Simulation summary

Calculations on AlGa₂InSb₄ (space group Cm, #8) with MACE-MPA-0 (machine-learned potential) yield a B_0 of 47 GPa. With PBE, we obtain for MoTi (space group R-3m, #166) a formation energy per atom of 0.18 eV/atom.